With LAK on r2SCAN geometries, we obtain for an In atom (bonded to 4 O; to 5 O without the defect; 2.58 Å from the defect) at an O vacancy (charge 0; the missing O was bonded to 3 In and 1 Zn; nearest metals In at 1.8 Å, In at 2.0 Å, Zn at 2.1 Å, In at 2.6 Å and Ga at 3.3 Å) in a-In–Ga–Zn–O with cation ratio In:Ga:Zn = 2:1:1 (remark: such values missed their lab check, which had only other elements; a learned potential made the glass) a C_Q(¹¹⁵In) of -199 MHz.
Calculations on an In atom (neighbours O at 2.02, 2.05, 2.09, 2.19 and 2.28 Å; nearest metal Ga at 2.93 Å; 3.17 Å from the defect) at interstitial H (charge +1; as a hydroxyl; nearest metals Zn at 2.4 Å, In at 2.5 Å, Zn at 2.8 Å, Zn at 2.9 Å and Ga at 3.2 Å) in amorphous InGaZnO4 of low density (4.75 g/cm³) with HSE06 on r2SCAN geometries (remark: such values missed their lab check, which had only other elements; a learned potential made the glass; includes a lasting rearrangement of the glass) yield a C_Q(¹¹⁵In) of -181 MHz and an EFG tensor asymmetry of 0.88.